First-principles data

Q: What does r²SCAN give for an O vacancy (charge +1; the missing O was bonded to 2 In and 1 Zn; nearest metals In at 2.0 Å, In at 2.1 Å, Zn at 2.1 Å, Ga at 2.9 Å and Zn at 3.4 Å) in amorphous InGaZnO4 quenched at 3 K/ps (remark: not checked against measurements; a learned potential made the glass; this form is never the stable one in HSE06)?
A: The standard deviation σ of the entire In, Ga and H hyperfine pattern in ESR is 351.8 mT, the rms width of the whole ESR spectrum from In, Ga and H hyperfine coupling with the dominant nucleus omitted is 100.7 mT and the participation ratio (PR) of the spin density as a fraction of a roughly 170-atom cell is 0.056.